Simulation summary

crystal; method; remark; electron barrier [eV]; hole barrier [eV]; experiment
AuZn on GaAs(001); r2SCAN with HSE06 band edges; this method failed its lab check; 1.00; 0.23; AuZn on GaAs: Schottky barrier for holes = 0.4 eV (p-type, as-deposited contact, beta-AuZn phase)
orthorhombic Cu2SnTe3(010)/orthorhombic AlInN2(100) [wurtzite (11-20)] interface; r2SCAN+rVV10 with HSE06 band edges; this method failed a lab check: a barrier's change between two metals on one substrate; 0.66; 1.85; -